DFT results

MoSiC2 (R3m), neutral C-on-Mo antisite, 28-atom cell by MS2 -> electronic density of states near the Fermi level (within about 0.4 eV) 0.400 states/eV per atom
AlB2-type TiB2 (P6/mmm) by r2SCAN -> electronic density of states near the Fermi level (within about 0.4 eV) 0.128 states/eV per atom
tetragonal BaTiGe (P4/nmm), -1.6% biaxial strain in the (001) plane by PBE -> electronic density of states near the Fermi level (within about 0.4 eV) 1.184 states/eV per atom
orthorhombic IrCu2Al3 (Cmmm) by WC -> electronic density of states near the Fermi level (within about 0.4 eV) 0.252 states/eV per atom
orthorhombic TiOHCl (Pmm2), S at the Cl position, S doping level: 25% by r2SCAN -> electronic density of states near the Fermi level (within about 0.4 eV) 0.245 states/eV per atom, spin polarization around the Fermi energy 54.09 %, total spin magnetic moment of the cell 6.394 μB, maximum atom-resolved spin moment 1.495 μB
cubic BaReO3 (Pm-3m), Nb at the Re position, Nb doping level: 25% by PBEsol -> electronic density of states near the Fermi level (within about 0.4 eV) 0.468 states/eV per atom
Th2Cu (I4/mcm), neutral Cu-on-Th antisite, 24-atom cell by r2SCAN -> electronic density of states near the Fermi level (within about 0.4 eV) 1.079 states/eV per atom
trigonal Ti3Ta3Ru4Cu2 (P-3m1), Sc at the Ti position (14-fold site), Sc doping level: 16.7% by r2SCAN+D3(BJ) -> electronic density of states near the Fermi level (within about 0.4 eV) 0.482 states/eV per atom
Cu3Sn (P63/mmc), neutral H interstitial, 24-atom cell by PBEsol -> electronic density of states near the Fermi level (within about 0.4 eV) 0.261 states/eV per atom
orthorhombic Nb2WMoS8 (Pmm2), Ta at the Nb position (site 2 of 2), 1 out of 4 by r2SCAN (remark: doubtful: the cells may differ in a second way, such as a distortion that only some of them made, so their differences needn't come from the stated change) -> electronic density of states near the Fermi level (within about 0.4 eV) 0.332 states/eV per atom
orthorhombic NbMoSe4 (Pmma) by PBE+D3(BJ) (remark: doubtful) -> electronic density of states near the Fermi level (within about 0.4 eV) 0.492 states/eV per atom
hexagonal TaWS4 (P-6m2), Bi at the Ta position, 1 out of 4 by r2SCAN -> electronic density of states near the Fermi level (within about 0.4 eV) 0.200 states/eV per atom
tetragonal CoNiAl2 (P4/mmm) by PBEsol -> electronic density of states near the Fermi level (within about 0.4 eV) 0.551 states/eV per atom
hexagonal Mn2P (P-62m), Se at the P position (site 1 of 2), Se doping level: 11.1% by PBE -> electronic density of states near the Fermi level (within about 0.4 eV) 0.870 states/eV per atom, spin polarization around the Fermi energy 27.85 %, total spin magnetic moment of the cell 32.36 μB, maximum atom-resolved spin moment 2.709 μB
B2 NiAl (Pm-3m), Sn substituting for Al, 1 in 16 by r2SCAN -> electronic density of states near the Fermi level (within about 0.4 eV) 0.403 states/eV per atom
tetragonal TaCd3 (P4/mmm), Ti at the Ta position, +0.5% (001) epitaxial strain, dopant fraction 1/8 by WC -> electronic density of states near the Fermi level (within about 0.4 eV) 0.443 states/eV per atom